First-principles data

## Zr2Si2TeSe (space group P4mm), +2% biaxial strain in the (110) plane
mBEEF results
remark: doubtful: it relaxed to a cell whose proportions differ from the given one's by over 8%
DOS within ~0.2 eV of E_F: 0.234 states/eV per atom
strain-induced change in total energy: 4.373 meV atom⁻¹
average in-plane stress (σ_xx + σ_yy)/2 (tensile > 0): 1.660 GPa